{"formula": "TiSi2O6 in non-crystalline form", "case": "one H2O molecule, solute at rest in its lowest-energy site in one amorphous cell, centred 2.32 Å from the nearest atom of the solute-free host, minimum solute–host separation r(H–O) = 1.58 Å", "xc": "r2SCAN+rVV10", "remark": "a learned potential made the glass", "atoms-in-molecules (AIM) net molecular charge [e]": 0.03, "largest bond distance within the molecule [Å]": 0.987, "greatest distance moved by any atom of the glass [Å]": 0.18, "strain energy of the glass network [eV]": 0.45}
{"formula": "amorphous WO3", "case": "one H2 molecule, at one cell's bottleneck, centred 3.05 Å from the nearest atom of the undisturbed glass, closest contact H to O 3.07 Å, at the transition state", "xc": "r2SCAN+rVV10", "remark": "a learned potential made the glass; its cells are open ones, with large voids; a lower path may be missing; the top is approximate, as no saddle converged", "atoms-in-molecules (AIM) net molecular charge [e]": 0.00, "bond length of the molecule [Å]": 0.744, "greatest distance moved by any atom of the glass [Å]": 0.02, "strain energy of the glass network [eV]": 0.00}
{"formula": "GeSe2 in non-crystalline form", "case": "one CO2 molecule, solute at rest in its lowest-energy site in one amorphous cell, centred 2.96 Å from the nearest atom of the solute-free host, minimum solute–host separation r(O–Se) = 3.05 Å", "xc": "r2SCAN+rVV10", "remark": "a learned potential made the glass", "atoms-in-molecules (AIM) net molecular charge [e]": -0.08, "largest bond distance within the molecule [Å]": 1.170, "greatest distance moved by any atom of the glass [Å]": 0.24, "strain energy of the glass network [eV]": 0.06}
{"formula": "La2Si2O7 in non-crystalline form", "case": "one H2O molecule, at one cell's bottleneck, in a ring of 2 La, 3 Si and 5 O atoms, centred 1.6 Å from the nearest atom of the undisturbed glass, closest contact H to O 1.39 Å, at the transition state", "xc": "r2SCAN+rVV10", "remark": "a learned potential made the glass; bonds of the glass change; for the intact gas, which may also react with the glass; a lower path may be missing", "atoms-in-molecules (AIM) net molecular charge [e]": -0.06, "largest bond distance within the molecule [Å]": 1.025, "greatest distance moved by any atom of the glass [Å]": 1.35, "strain energy of the glass network [eV]": 1.69, "residual deformation energy of the host after guest removal [eV]": 0.27}
{"formula": "Hf2Si2O5N2 in non-crystalline form", "case": "one H2 molecule, at one cell's bottleneck, in a ring of 1 Hf, 5 Si, 4 N and 2 O atoms, centred 1.98 Å from the nearest atom of the undisturbed glass, closest contact H to O 2.15 Å, at the transition state", "xc": "r2SCAN+rVV10", "remark": "a learned potential made the glass", "atoms-in-molecules (AIM) net molecular charge [e]": -0.01, "bond length of the molecule [Å]": 0.732, "greatest distance moved by any atom of the glass [Å]": 0.26, "strain energy of the glass network [eV]": 0.19}
{"formula": "Ta3N5 in non-crystalline form", "case": "one N2 molecule, solute at rest in its lowest-energy site in one amorphous cell, centred 2.24 Å from the nearest atom of the solute-free host, minimum solute–host separation r(N–Ta) = 2.20 Å", "xc": "r2SCAN+rVV10", "remark": "a learned potential made the glass; bonds of the glass change; for the intact gas, which may also react with the glass", "atoms-in-molecules (AIM) net molecular charge [e]": -0.26, "bond length of the molecule [Å]": 1.120, "greatest distance moved by any atom of the glass [Å]": 0.49, "strain energy of the glass network [eV]": 0.84}
{"formula": "Si-rich a-SiN:H with 13 at.% H (Si52N56H16 model)", "case": "one HF molecule, solute at rest in its lowest-energy site in one amorphous cell, centred 1.1 Å from the nearest atom of the solute-free host, minimum solute–host separation r(H–N) = 1.57 Å", "xc": "r2SCAN+rVV10", "remark": "the glass is a bond-switching model; for the intact gas, which may also react with the glass", "atoms-in-molecules (AIM) net molecular charge [e]": -0.10, "bond length of the molecule [Å]": 0.999, "greatest distance moved by any atom of the glass [Å]": 2.06, "strain energy of the glass network [eV]": 0.19}
{"formula": "amorphous CaMgSi2O6", "case": "one H2 molecule, at one cell's bottleneck, in a ring of 1 Mg, 4 Si and 5 O atoms, centred 1.88 Å from the nearest atom of the undisturbed glass, closest contact H to Mg 1.98 Å, at the transition state", "xc": "r2SCAN+rVV10", "remark": "a learned potential made the glass; bonds of the glass change; a lower path may be missing", "atoms-in-molecules (AIM) net molecular charge [e]": -0.03, "bond length of the molecule [Å]": 0.744, "greatest distance moved by any atom of the glass [Å]": 0.72, "strain energy of the glass network [eV]": 0.29}
{"formula": "Y2O3 in non-crystalline form", "case": "one triplet O2 molecule, TS structure, migration bottleneck in one model cell, d(center–nearest atom) = 1.6 Å in the pristine glass, shortest contact r(O···O) = 2.18 Å", "xc": "r2SCAN+rVV10", "remark": "a learned potential made the glass; bonds of the glass change; the search can miss sites where the gas takes an electron or reacts; for the intact gas, which may also react with the glass; the gas reacts beyond the saddle; counted from a lower form of the glass; the gas is partly an ion, which semilocal DFT favours; some of the gas's spin passes to the glass; one of the path's saddles is unconfirmed, so the barrier may be too low; a lower path may be missing", "atoms-in-molecules (AIM) net molecular charge [e]": -0.64, "ratio of the molecule's spin magnetic moment to its gas-phase value": 0.64, "bond length of the molecule [Å]": 1.288, "greatest distance moved by any atom of the glass [Å]": 1.20, "strain energy of the glass network [eV]": 1.45}
{"formula": "HfO2 in non-crystalline form", "case": "one triplet O2 molecule, solute at rest in its lowest-energy site in one amorphous cell, centred 1.62 Å from the nearest atom of the solute-free host, minimum solute–host separation r(O–Hf) = 2.27 Å", "xc": "r2SCAN+rVV10", "remark": "a learned potential made the glass; bonds of the glass change; the search can miss sites where the gas takes an electron or reacts", "atoms-in-molecules (AIM) net molecular charge [e]": -0.22, "ratio of the molecule's spin magnetic moment to its gas-phase value": 0.88, "bond length of the molecule [Å]": 1.231, "greatest distance moved by any atom of the glass [Å]": 1.31, "strain energy of the glass network [eV]": 0.88, "residual deformation energy of the host after guest removal [eV]": 0.36}
{"formula": "Sc2O3 in non-crystalline form", "case": "one H2 molecule, solute at rest in its lowest-energy site in one amorphous cell, centred 2.11 Å from the nearest atom of the solute-free host, minimum solute–host separation r(H–O) = 2.06 Å", "xc": "r2SCAN+rVV10", "remark": "a learned potential made the glass; bonds of the glass change; for the intact gas, which may also react with the glass", "atoms-in-molecules (AIM) net molecular charge [e]": -0.04, "bond length of the molecule [Å]": 0.757, "greatest distance moved by any atom of the glass [Å]": 1.00, "strain energy of the glass network [eV]": 0.14, "residual deformation energy of the host after guest removal [eV]": 0.08}